At the optB88-vdW//r²SCAN+rVV10 level, the reaction C2H3O2* → CH3* + CO2 at a full inhibitor layer of acetic acid (bound by AcOH → C2H3O2* + ½ H2; 5.6 per nm²) on bare TiN(100) slab (1.78 nm² periodic slab model) (remark: r2SCAN+rVV10 missed its lab check on layers' densities and losses) shows a reaction energy with products adsorbed of 2.15 eV, a reaction energy with products at infinite separation of 2.74 eV and a by-product desorption energy of 0.59 eV.

According to r²SCAN+rVV10, the reaction Si-C + NH3 → Si-NH2 + H-C of one molecule with one Si-C bond in amorphous hydrogenated silicon carbonitride (a-SiCN:H) containing 39 at.% hydrogen (Si36N22C28H54 model) (for one 1.92 Å Si–C bond selected for low transition-state energy, attacked Si coordinated by 2 N and 2 C, leaving C by 1 H and 3 Si, at 93°, 102° and 146° to the breaking bond) (remark: this method missed its lab check on reaction energies; the glass is a bond-switching model) has a reaction free energy (25 °C, 1 bar of each gas) of -0.01 eV, a reaction free energy (400 °C, 1 bar of each gas) of 0.60 eV and a reaction free energy (900 °C, 1 bar of each gas) of 1.37 eV.

At the r²SCAN+rVV10 level, the reaction AsH3(g) → AsH2* + H* (dissociative adsorption) at the two atoms of one dimer (bare Si and bare Si) on adsorbate-free Si(001)-(2×1) with one P atom immediately below the reaction site (2.36 nm² simulation cell) (remark: this method missed its lab check on barriers; a lower path may exist) shows an ETS relative to separated reactants of -0.44 eV and a backward reaction barrier of 2.16 eV.

At the r²SCAN level, fcc Cu asymmetric Σ75 grain boundary (3 -4 0)/(2 -11 10) (52.2°) with interstitial H (position 137 in the MLIP stability order of 151 sites (most stable = 1), coverage of 1.04 solute atoms per nm²) (remark: not checked against measurements) shows an energy of segregation from the most favorable bulk Cu site (negative for exothermic segregation) of 0.20 eV.

At the r²SCAN level, HfO2 in the polar orthorhombic Pca2_1 structure with Gd replacing 6.25% and Si replacing 3.12% of the cations, charge-balanced by vacancies on 1.56% of the O sites (zero stress, single Hf29Gd2SiO63 SQS, single domain, axis 1 ∥ long axis, axis 3 ∥ P (fluorite reference)) (remark: not checked against measurements) shows a piezoelectric coefficient e33 of -0.81 C/m2, a piezoelectric coefficient e31 of -1.11 C/m2, a piezoelectric coefficient e32 of -0.99 C/m2, a piezoelectric coefficient e15 of -0.05 C/m2 and a piezoelectric coefficient e24 of 0.67 C/m2.

According to r²SCAN, ZrO2 in the polar orthorhombic Pca2_1 structure with La replacing 3.12% and Gd replacing 3.12% of the cations, charge-balanced by vacancies on 1.56% of the O sites (zero stress, one Zr30LaGdO63 special quasirandom structure (SQS)) has a mean strain-clamped static permittivity, electronic plus ionic of 26.5, a static dielectric tensor component ε11 at fixed strain, with 1 along the long axis a of 22.6, a static dielectric tensor component ε22 at constant strain of 27.7 and an ε33^S (static, polar axis c) of 29.2.

According to r²SCAN+rVV10//rev-vdW-DF2, the surface reaction NH2N_ads → NH2_ads + N_ads on single-crystal Mo(111) (remark: the same calculation in rev-vdW-DF2 missed its lab check) has a transition-state energy relative to the adsorbed reactant of 0.34 eV.

At the harmonic transition-state theory on optB88-vdW//rev-vdW-DF2 level, H2* + Cl* → HCl* + H* on an Si-terminated tetragonal-phase WSi2(112) slab (remark: the same calculation in rev-vdW-DF2 missed its lab check on barriers) shows a log10 of the forward rate constant in s⁻¹ at 200 °C, per site at unit coverages of -3.4, a log10 of the forward rate constant in s⁻¹ at 300 °C, per site at unit coverages of -1.2, a log10 of the forward rate constant in s⁻¹ at 400 °C, per site at unit coverages of 0.3 and a base-10 logarithm of the per-site reverse rate constant in s⁻¹ at 300 °C and unit coverages of 8.1.

According to r²SCAN, a Zn atom (neighbours O at 1.92, 1.96, 1.98 and 2.02 Å; nearest metal Zn at 2.95 Å) in low-density non-crystalline InGaZnO4 (mass density 5.53 g/cm³) (defect-free quenched configuration #6) (remark: not checked against measurements; a learned potential made the glass) has a Zn 1s binding energy shift in the initial-state approximation, relative to the Zn mean in the pristine film of 0.25 eV.

At the transition-state theory with Eckart tunneling on CCSD(T)//ωB97X-D3(BJ) level, the homogeneous gas reaction MoO2I2 + SiH4 → MoH(O)(SiH3O)I2 (addition route) (remark: not checked against measurements; may be far slower at low pressure; its basis overbinds saddles with such heavy atoms, so the barrier is probably too low) shows a base-10 logarithm of the limiting high-pressure rate constant k∞ in cm³ molecule⁻¹ s⁻¹ at 100 °C of -26.0, a base-10 logarithm of the limiting high-pressure rate constant k∞ in cm³ molecule⁻¹ s⁻¹ at 200 °C of -23.4, a base-10 logarithm of the limiting high-pressure rate constant k∞ in cm³ molecule⁻¹ s⁻¹ at 300 °C of -21.6 and a base-10 logarithm of the limiting high-pressure rate constant k∞ in cm³ molecule⁻¹ s⁻¹ at 400 °C of -20.3.

At the rev-vdW-DF2//r²SCAN+rVV10 level, the reaction PH2C(CH3)3(g) → PH2* + C(CH3)3* (dissociative adsorption) at two bonded surface atoms (bare Ge and bare Ge) on Ge(110) with H termination away from the reaction site (1.36 nm² simulation cell) (remark: not checked against measurements) shows an adsorption energy before reaction (negative if bound) of -1.12 eV and a reaction energy from separated reactants to product of -1.04 eV.

According to rev-vdW-DF2//r²SCAN+rVV10, the reaction I(g) → I(surface) on aluminum (110) surface, bare before adsorption, with 8.9 × 10¹⁴ I atoms/cm² adsorbed (in-plane supercell area: 0.90 nm2) (remark: r2SCAN+rVV10 missed its lab check; a rebuilt layer, which a real surface needn't reach) has a ΔEr averaged over coverage from 0 to this value of -2.53 eV.